Simulation summary

1. oxygen vacancy with incorporated hydrogen near the interface between amorphous HfO2 and the amorphous InGaZn4O7 beneath it, 0.1 Å into the amorphous InGaZn4O7 from interface 2: HSE06 hybrid DFT (remark: one site in one model; one charge is only metastable; the glass itself may hold the carrier; the passivant doesn't stay bonded at the defect; includes a wider rearrangement of the stack; its depth differs with its charge; this method missed its lab check) E(+3/+1) − E_V, with E_V of amorphous InGaZn4O7 2.93 eV
2. H_i near the a-Al2O3/a-InGaZn4O7 interface, 2.2 Å into the amorphous InGaZn4O7 from interface 1, bonded to 1 O at charge +1, bonded to 2 Ga at charge -1: HSE06 hybrid DFT (remark: one site in one model; a metastable level; the glass itself may hold the carrier; this method missed its lab check) E(0/-1) − E_V, with E_V of amorphous InGaZn4O7 1.59 eV, thermodynamic transition level (0/-1), energy below the conduction band minimum of amorphous InGaZn4O7 0.88 eV, E(0/-1) − E_V, with E_V of amorphous Al2O3 1.38 eV, thermodynamic transition level (0/-1), energy below the conduction band minimum of amorphous Al2O3 4.05 eV